Compound & Space group & Method & Remark & Mixing energy relative to NbS₂ and WS₂ in the R3̄m structure [meV per atom] \\
\hline
Nb₃WS₈ & R3̄m & r²SCAN+D3(BJ) & doubtful: the cell and its end members may not have kept one structure & 7.651 \\